DFT results

When BaRh<sub>2</sub>Sn (R-3m, rhombohedral) is calculated with r2SCAN+D3(BJ)+SOC, the energy of formation is -0.47 eV/atom.

When Nb<sub>2</sub>Fe<sub>3</sub>Mo (R-3m, rhombohedral) is calculated with SevenNet-0 (machine-learned potential), the energy of formation is -0.14 eV/atom.

When BaIn<sub>6</sub>Si<sub>2</sub> (P4/mmm, tetragonal) is calculated with GGA-PBEsol, the energy of formation is -0.10 eV/atom.

We ran PET-OMat-S (machine-learned potential) on GaIn<sub>3</sub>N<sub>2</sub>Sb<sub>2</sub> (Pm, monoclinic) (remark: doubtful: it includes the strain energy of another functional's geometry) and found that its energy of formation is 0.07 eV/atom.

We ran HSE on Li<sub>4</sub>Ta<sub>3</sub>NbO<sub>12</sub> (Im-3m, cubic) and found that its energy of formation is -2.64 eV/atom.

When SrPb2Te3 (P-3m1) is calculated with HSE, the energy of formation is -0.95 eV/atom.

We ran PET-MAD-S 1.6 (machine-learned potential) on In<sub>3</sub>AlN<sub>2</sub>As<sub>2</sub> (Pmm2, orthorhombic) and found that its energy of formation is -0.19 eV/atom.

When YVNi<sub>4</sub> (F-43m, cubic) is calculated with rMS-RPBEl (remark: not the ground state), the energy of formation is -0.21 eV/atom.

When LiTaIrAl (F-43m, cubic) is calculated with optB86b-vdW, the energy of formation is -0.66 eV/atom.

When A15 Zr<sub>3</sub>Sn is calculated with GGA-PBEsol, the energy of formation is -0.43 eV/atom.

When V<sub>5</sub>Al<sub>4</sub> (I4/mmm, tetragonal) is calculated with GGA-PBEsol, the energy of formation is -0.16 eV/atom.

When InScGe<sub>2</sub>O<sub>7</sub> (C2/m, monoclinic) is calculated with MACE-MPA-0 (machine-learned potential), the energy of formation is -2.24 eV/atom.

We ran AM05 on SnSiP2 (I-42d) (remark: doubtful: it includes the strain energy of another functional's geometry) and found that its energy of formation is 0.03 eV/atom.

We ran r2SCAN+D3(BJ) on Mg<sub>2</sub>Ga<sub>2</sub>O<sub>2</sub>Se<sub>3</sub> (P-3m1, trigonal) and found that its energy of formation is -1.53 eV/atom.

When TiMo2TaSi4 (Pmm2) is calculated with r²SCAN, the energy of formation is -0.29 eV/atom.

We ran MS1 on Mg<sub>4</sub>LaIn<sub>3</sub> (P4/mmm, tetragonal) and found that its energy of formation is -0.28 eV/atom.

We ran HSE on 1T-SiTe<sub>2</sub> (remark: doubtful: it includes the strain energy of another functional's geometry) and found that its energy of formation is 0.04 eV/atom.

We ran MACE-MPA-0 (machine-learned potential) on V<sub>2</sub>CrMo (P4/mmm, tetragonal) and found that its energy of formation is -0.06 eV/atom.

When ordered Zr<sub>0.5</sub>Ti<sub>0.5</sub>Co (Fm-3m, cubic) is calculated with WC (remark: doubtful: it includes the strain energy of another functional's geometry), the energy of formation is -0.32 eV/atom.

We ran HSE on TiNb2 (P63/mmc) and found that its energy of formation is 0.23 eV/atom.

We ran DFT-LDA on AgLi<sub>2</sub>PSe<sub>4</sub> (I-42m, tetragonal) and found that its energy of formation is -0.52 eV/atom.

We ran BEEF-vdW on Ba<sub>2</sub>AgCu<sub>4</sub>Sb<sub>3</sub> (P-4m2, tetragonal) (remark: doubtful: it includes the strain energy of another functional's geometry) and found that its energy of formation is -0.43 eV/atom.

We ran HSE on Rh<sub>5</sub>CuAl<sub>6</sub> (Cmmm, orthorhombic) and found that its energy of formation is -1.15 eV/atom.

We ran vdW-DF-cx on Mg<sub>2</sub>IrRhZn<sub>4</sub> (Amm2, orthorhombic) (remark: doubtful: it includes the strain energy of another functional's geometry) and found that its energy of formation is -0.21 eV/atom.